Simulation summary

La4Os6O19 [#197] by DFT (r2SCAN) → E_form -2.09 eV/atom